Calculated properties

monoclinic Rh6PtCu (C2/m) | DFT-r2SCAN | mean distance from the Pt site to its 12 nearest neighbours: 2.701 Å